DFT results

| formula | space group | case | theory | remark | relative energy ΔE with respect to the preferred site at the step [eV] |
|---|---|---|---|---|---|
| Pt | Fm-3m | adsorbed atomic S on the (111) surface, unreconstructed, with the B step (close-packed, with a triangular microfacet), on the vicinal (332) surface with terraces 12.8 Å wide, one S per 8.3 Å of step, with S at the step, in an fcc hollow, bonded to 2 Pt of the terrace and 1 Pt of the step's foot | PBEsol | not checked against measurements; on a coarse k-mesh; may be a saddle | 0.50 |